First-principles data

| Crystal | Symmetry | Functional | Anisotropic Eliashberg Tc (r2SCAN) [K] |
|---|---|---|---|
| tantalum diboride | R-3m | anisotropic Eliashberg theory in r2SCAN | 0.0 |
| RbNb6S8 | P-6 | anisotropic Eliashberg theory in r2SCAN | 0.8 |
| AcHg2 | Imma | anisotropic Eliashberg theory in r2SCAN | 3.8 |
| AgAuZn2 | Fm-3m | anisotropic Eliashberg theory in r2SCAN | 0.4 |
| Ti7MoN8 | R3m | anisotropic Eliashberg theory in r2SCAN | 12.5 |
| V5ReSi2 | P-4m2 | anisotropic Eliashberg theory in r2SCAN | 0.0 |
| Na5C4S2 | Cmcm | anisotropic Eliashberg theory in r2SCAN | 5.0 |
| Ac3ThBi4 | Cmmm | anisotropic Eliashberg theory in r2SCAN | 0.0 |